When Er(OH)2Cl (P2_1/m, No. 11) is calculated with r²SCAN+rVV10 and r²SCAN, the wavenumber ν̃ of the most intense IR line is 3692 cm⁻¹, the intensity of the strongest IR band is 849 km/mol, the ΣI_IR is 3031 km/mol and the highest infrared-active longitudinal optical mode frequency is 3717 cm⁻¹.

We ran r²SCAN+rVV10 and r²SCAN on BaBi2F12 (P1, No. 1) and found that its wavenumber ν̃ of the most intense IR line is 519 cm⁻¹, its intensity of the strongest IR band is 282 km/mol, its ΣI_IR is 2417 km/mol and its highest infrared-active longitudinal optical mode frequency is 613 cm⁻¹.

When beta-CsBiS2 is calculated with r²SCAN+rVV10 and r²SCAN, the wavenumber ν̃ of the most intense IR line is 263 cm⁻¹, the intensity of the strongest IR band is 336 km/mol, the ΣI_IR is 1435 km/mol and the highest infrared-active longitudinal optical mode frequency is 326 cm⁻¹.

When Ba3Ge2B6O16 (P-1, No. 2) is calculated with r2SCAN, the wavenumber ν̃ of the most intense IR line is 914 cm⁻¹, the intensity of the strongest IR band is 3295 km/mol, the ΣI_IR is 22039 km/mol and the highest infrared-active longitudinal optical mode frequency is 1430 cm⁻¹.